Simulation summary

| compound | symmetry | system | functional | remark | result |
|---|---|---|---|---|---|
| amorphous SiO2 with 4.1 F atoms/nm² | - | surface Si atom (bonded to 3 O and F, and to O of the adsorbate; 1.3 Å below the adsorbate-free surface's top heavy atom) beside intact adsorbed Hf(MeCp)2Me(OMe), at a coverage of 0.69/nm² | r2SCAN+rVV10 | one small patch, and a learned potential made the glass; the surface is metastable, as it has a lower form; partly dissociated, with a bond stretched by over 18% | shortest Si–O bond length 1.66 angstrom; Si-O bond length (max) 1.68 angstrom; interatomic distance between bonded Si and F atoms 1.77 angstrom; surface–adsorbate Si–O bond length 1.71 angstrom |
| clean W(110) | - | Ti atom (in Cl3Ti; bonded to 3 Cl, and to 4 W of the surface) of the adsorbed product of the step TiCl4 → TiCl3* + Cl*, at a coverage of 0.88/nm² | PBEsol ΔSCF on r2SCAN+rVV10 geometries | not checked against measurements; the product may have lower forms; less sure for a transition metal in a compound | work-function-corrected Ti 2p3/2 binding energy shift vs. Ti with 4 bonded Cl neighbours in TiCl4 vapour (Φ of the adsorbate-free surface added) -4.99 eV |
| wurtzite GaN | P63mc | Ge on Ga's site next to Mn on Ga's site, charge 0, spin 5/2, about C1 symmetry, nucleus: Mn with 4 N at 2.06 to 2.11 Å, part of the defect and with the most spin | r2SCAN on HSE06 geometries | - | spin density integrated over the atom's Voronoi cell 4.480 electrons |
| Al(Me-amd) adsorbed on Cu(111) | - | Me-amd: N,N'-dimethylacetamidinate | r2SCAN+rVV10//rev-vdW-DF2 | the same calculation in rev-vdW-DF2 missed its lab check | energy of formation from Al(s), CH4(g), NH3(g) and H2(g) 2.98 eV |
| amorphous Si2N2O with 1.7 NH2, 3.4 OH and 3.4 NH per nm² | - | etch step (*NH)2(*O)Si(OH) + HF(g) + H2O(g) → (*NH)2SiF(OH) + *OH + H2O(g) (HF breaking the Si-O back bond, with H2O as the proton's relay), at the Si that starts bonded to O at 1.62, O at 1.66, N at 1.70 and N at 1.73 Å, whose 1.66 Å bond breaks, 1.18 nm² cell | transition-state theory on r2SCAN+rVV10 | this method missed its lab check on barriers; a lower path may exist; its edge-sharing tetrahedra may be unusually reactive; one patch of a glass that a learned potential made; one site of one small amorphous model; the surface is metastable, as it has a lower form | log10 of the rate constant in s⁻¹ for reaction from the adsorbed state at 25 °C -27.2; log10 of the rate constant in s⁻¹ for reaction from the adsorbed state at 250 °C -10.5; log10 of the rate constant in s⁻¹ for reaction from the adsorbed state at 600 °C -1.7 |
| free-standing ZrO2 slab (parent phase: polar orthorhombic Pca21, orientation: (001), cation layers: 3) | - | uncapped clean surfaces, c-axis polar | HSE06 on r2SCAN+rVV10 geometries | this method missed its lab check; it may have no barrier to the lower form; only metastable; the k-mesh can miss a band edge | ionization energy from the bulk VBM at the positive polar surface 6.93 eV; ionisation energy from the bulk band edge (polarisation's negative face) 9.38 eV |
| Co(0001) surface with an adatom | - | reaction Co* + Hhfac(g) → Co(hfac)(g) + 0.5 H2(g) at the added Co atom (originally bonded to 3 Co), 1.31 nm² supercell | rev-vdW-DF2//r2SCAN+rVV10 | not checked against measurements | overall energy of reaction per atom etched 1.79 eV |
| HfZrO4 | Pc | Sr on Hf's site next to Y on Hf's site, polar orthorhombic phase, Hf and Zr in alternate (001) planes, charge 0, spin 1/2, about C1 symmetry, nucleus: Sr with 8 O at 2.34 to 2.86 Å, part of the defect, 2.45 Å from the atom with the most spin | DD-PBE0 on HSE06 geometries | a lower, rearranged state exists; the isotropic part lacks core polarization | isotropic ⁸⁷Sr hyperfine coupling constant 0.56 MHz; b(⁸⁷Sr) (hyperfine convention A∥ = a + 2b) -0.64 MHz |
| monoclinic HfO2 | P21/c | Lu on Hf's site next to interstitial Cu, charge -1, spin 1/2, about C1 symmetry, nucleus: Hf with 7 O at 2.03 to 2.28 Å, 4.31 Å from the atom with the most spin | DD-PBE0 on HSE06 geometries | this charge is never the stable one | spin density integrated over the atom's Voronoi cell 0.018 electrons |
| the gas-phase dissociative ionization e⁻ + W(vtms)(CO)4 → W(CO)4⁺ + SiMe3(vinyl) + 2 e⁻ | - | vtms: vinyltrimethylsilane | ωB97M-V//ωB97X-D3(BJ) | not checked against measurements; far from the other functionals | reaction threshold energy from thermochemistry at 0 K 9.95 eV |
| amorphous InGaZnO_x (In/Ga/Zn molar ratio 3/2/1) | - | O atom (neighbours Ga at 1.87 Å (which has 5 O), In at 2.11 Å (6 O), In at 2.12 Å (6 O)), pristine, quenched model 7 | LAK ΔSCF on r2SCAN geometries | not checked against measurements; a learned potential made the glass | O 1s BE shift vs. mean O BE of the defect-free film -0.27 eV |
| cleavage of hydrogen from surface-bound CH3N(CH3)CH2CH2NCH3, with CH3N(CH3)CH2CHNCH3 and H both staying adsorbed, on NiAl(100) terminated by aluminum | - | - | rev-vdW-DF2 | not checked against measurements | reaction energy at infinite separation of the adsorbed species -0.66 eV |